Computed values

When the Co1 O6 Re1 Sr2(0 1 0) surface in P2₁/c (t_film = 11.0 Å) is calculated with r²SCAN (remark: not the ground state; doubtful), the ionisation energy is 4.5 eV.
When the Cs2 I6 Po1(1 1 1) surface in Fm3̄m (t_film = 20.3 Å) is calculated with PBEsol, the ionisation energy is 5.7 eV.